Mn₅Ga₃B (P6₃/mcm) by DFT-PBE -> net magnetization 1.30 μB per atom
Ga6AsSb5 (Cm) by rSCAN (remark: doubtful: it includes the strain energy of another functional's geometry) -> formation energy per atom -0.25 eV per atom
Ba2SrSn3O9 (P4/mmm), +1.5% biaxial strain in the (001) plane by rigid-ion Morse (force field) -> cell volume per atom 14.1 Å3/atom
K3BiCl6 (Fm-3m) by HSE06@PBE -> calculated energy band gap 4.96 eV
TiSi₃O₈ (P3) by DFT-PBEsol -> formation energy per atom -2.91 eV per atom
Ca₃SiS (P3m1) by DFT-PBEsol -> calculated energy band gap 0.75 eV
Mo6AlSi (Pm-3) by DFT (LDA) (remark: doubtful: it includes the strain energy of another functional's geometry) -> formation energy per atom -0.29 eV per atom
ordered BeZnSe₀.₅S₀.₅Te (P3m1) by DFT-PBEsol -> cell volume per atom 21.6 Å3/atom
zinc-blende aluminum antimonide, +1.6% uniaxial strain along [110], other dimensions held by PBE+D3(BJ) -> calculated energy band gap 1.12 eV [lab value: unstrained AlSb (zincblende, F-43m): band gap = 1.6 eV (0 K)]
Cs₂InBiF₆ (Fm-3m) by PET-OMAD-S (machine-learned potential) (remark: without LO-TO splitting) -> highest optical phonon frequency at Γ 422 cm-1
ordered Cd₀.₅Hg₀.₅S (P-4m2) by PBE+D3 (remark: without LO-TO splitting) -> highest optical phonon frequency at Γ 295 cm-1
ordered Hf₀.₅Ti₀.₅O₂ (P2₁/m), at 6 GPa by DFT-PBE (remark: doubtful) -> direction-averaged hole mass m_h (harmonic mean) 1.547 mₑ